crystal, symmetry, system, theory, remark, result
palladium (Pd), #225, +3.38% [110]/[001] shear strain, GFN1-xTB (tight binding), -, E_strained − E_unstrained 0.770 meV atom⁻¹; shear stress τ 0.712 GPa
antifluorite Rb2S, Fm-3m, -1.2% biaxial strain in the (110) plane, PET-OMat-S (machine-learned potential), -, E_strained − E_unstrained 0.903 meV atom⁻¹; average of the two in-plane principal stresses (tension taken as positive) -0.320 GPa
zinc-blende ZnS, #216, (001) in-plane biaxial strain of -1%, PET-OMAD-S (machine-learned potential), -, E_strained − E_unstrained 1.107 meV atom⁻¹; average of the two in-plane principal stresses (tension taken as positive) -0.926 GPa
wurtzite boron monophosphide, -, +3% axial strain along [0001] at fixed cross-section, RPBE, -, E_strained − E_unstrained 13.53 meV atom⁻¹; uniaxial stress σ (positive in tension) 11.80 GPa
lime (CaO), -, (001) in-plane biaxial strain of +1.2%, rigid-ion Morse (force field), -, E_strained − E_unstrained 3.449 meV atom⁻¹; average of the two in-plane principal stresses (tension taken as positive) 3.261 GPa
rock-salt NaF, Fm-3m, +0.5% biaxial strain in the (001) plane, PET-MAD-S 1.6+D3(BJ) (machine-learned potential), -, E_strained − E_unstrained 0.270 meV atom⁻¹; average of the two in-plane principal stresses (tension taken as positive) 0.704 GPa
Al2 Ga1 N3, #139, "-2.25% (100) biaxial strain, out-of-plane dimension fixed", DFT (PBE), -, E_strained − E_unstrained 19.64 meV atom⁻¹; average of the two in-plane principal stresses (tension taken as positive) -16.20 GPa
Nowotny–Juza lithium zinc arsenide, -, (001) in-plane biaxial strain of -1%, PET-OMat-S+D3(BJ) (machine-learned potential), -, E_strained − E_unstrained 1.273 meV atom⁻¹; average of the two in-plane principal stresses (tension taken as positive) -1.251 GPa
Sm-type elemental lithium, -, +3.38% [11-20]/[0001] shear strain, MEAM (force field), -, E_strained − E_unstrained 0.320 meV atom⁻¹; shear stress τ 0.142 GPa
tetragonal platinous sulfide, -, (001) in-plane biaxial strain of -1%, GFN1-xTB (tight binding), doubtful: it relaxed to a cell whose proportions differ from the given one's by over 8%, E_strained − E_unstrained 1.035 meV atom⁻¹; average of the two in-plane principal stresses (tension taken as positive) -0.852 GPa
Pb2 S2 Se1 Sn1, #139, (001) in-plane biaxial strain of -0.75%, PET-OMat-S (machine-learned potential), -, E_strained − E_unstrained 1.264 meV atom⁻¹; average of the two in-plane principal stresses (tension taken as positive) -1.007 GPa
fluorite-type strontium difluoride, -, (001) in-plane biaxial strain of -2.4%, DFT (PBEsol), -, E_strained − E_unstrained 8.962 meV atom⁻¹; average of the two in-plane principal stresses (tension taken as positive) -3.464 GPa
ScAlN2, P-4m2, -0.8% biaxial strain in the (001) plane, DFT (PBE), -, E_strained − E_unstrained 1.023 meV atom⁻¹; average of the two in-plane principal stresses (tension taken as positive) -1.518 GPa
lithium iodide (LiI), #186, +4.5% [11-20]/[0001] shear strain, DFT (PBEsol), -, E_strained − E_unstrained 0.859 meV atom⁻¹; shear stress τ 0.190 GPa
hcp scandium, #194, -1.5% axial strain in the [0001] direction, PET-OMAD-S (machine-learned potential), -, E_strained − E_unstrained 0.986 meV atom⁻¹; uniaxial stress σ (positive in tension) -0.920 GPa
antifluorite Li2Se, Fm-3m, -2% uniaxial strain along [111], PET-MAD-S 1.6 (machine-learned potential), -, E_strained − E_unstrained 1.484 meV atom⁻¹; uniaxial stress σ (positive in tension) -1.389 GPa
zinc-blende ZnO, -, -3% axial strain in the [111] direction, SCAN, -, E_strained − E_unstrained 5.944 meV atom⁻¹; uniaxial stress σ (positive in tension) -5.237 GPa
SnSi3, P-4m2, "-2.4% uniaxial strain along [100], other dimensions held", PET-OMat-S (machine-learned potential), -, E_strained − E_unstrained 5.882 meV atom⁻¹; uniaxial stress σ (positive in tension) -3.349 GPa
C2 K2 Pd1, #164, +1.5% axial strain along [0001] at fixed cross-section, DFT (PBEsol), -, E_strained − E_unstrained 4.265 meV atom⁻¹; uniaxial stress σ (positive in tension) 3.842 GPa
c-boron nitride, -, "+3% (001) biaxial strain, out-of-plane dimension fixed", PET-OMat-S+D3(BJ) (machine-learned potential), -, E_strained − E_unstrained 29.18 meV atom⁻¹; average of the two in-plane principal stresses (tension taken as positive) 25.36 GPa
Li2PdO2, Immm, -1.5% uniaxial strain along [010], LAK, -, E_strained − E_unstrained 1.178 meV atom⁻¹; uniaxial stress σ (positive in tension) -1.532 GPa
Hf1 Pt1 Si1, #216, (111) in-plane biaxial strain of -1.5%, RPBE, -, E_strained − E_unstrained 7.777 meV atom⁻¹; average of the two in-plane principal stresses (tension taken as positive) -4.331 GPa
antifluorite dimagnesium silicide, -, (001) in-plane biaxial strain of -2.25%, DFT (PBEsol), -, E_strained − E_unstrained 9.289 meV atom⁻¹; average of the two in-plane principal stresses (tension taken as positive) -3.252 GPa
zinc-blende gallium monoarsenide, #216, "+4.5% (001) biaxial strain, out-of-plane dimension fixed", Tersoff (force field), -, E_strained − E_unstrained 43.88 meV atom⁻¹; average of the two in-plane principal stresses (tension taken as positive) 6.250 GPa
Al1 B1 N1 P1, #156, -1.5% axial strain in the [1-100] direction, DFT (PBE), -, E_strained − E_unstrained 2.851 meV atom⁻¹; uniaxial stress σ (positive in tension) -5.149 GPa
B1 Ga1 P1 Sb1, #156, -1.5% axial strain in the [0001] direction, MACE-MPA-0 (machine-learned potential), -, E_strained − E_unstrained 1.957 meV atom⁻¹; uniaxial stress σ (positive in tension) -2.082 GPa
As1 B2 N1, #115, +1.5% axial strain in the [110] direction, DFT (PBEsol), -, E_strained − E_unstrained 2.116 meV atom⁻¹; uniaxial stress σ (positive in tension) 4.988 GPa
MgZnO2, R3m, +1.5% uniaxial strain along [11-20], PBE+D3, -, E_strained − E_unstrained 0.898 meV atom⁻¹; uniaxial stress σ (positive in tension) 1.527 GPa
hexagonal LaCl3, P63/m, "-4.5% biaxial strain in the (0001) plane, other dimensions held", PET-OMat-S (machine-learned potential), -, E_strained − E_unstrained 24.54 meV atom⁻¹; average of the two in-plane principal stresses (tension taken as positive) -3.558 GPa
ordered Cd0.5Zn0.5S, #115, "+2.4% (001) biaxial strain, out-of-plane dimension fixed", PET-OMAD-S+D3(BJ) (machine-learned potential), -, E_strained − E_unstrained 10.96 meV atom⁻¹; average of the two in-plane principal stresses (tension taken as positive) 3.283 GPa
tetragonal germanium(IV) oxide, -, (001) in-plane biaxial strain of -0.5%, rigid-ion Morse (force field), -, E_strained − E_unstrained 0.744 meV atom⁻¹; average of the two in-plane principal stresses (tension taken as positive) -2.571 GPa
RuO2, P42/mnm, +3% biaxial strain in the (001) plane, PET-MAD-S 1.6 (machine-learned potential), -, E_strained − E_unstrained 21.02 meV atom⁻¹; average of the two in-plane principal stresses (tension taken as positive) 10.13 GPa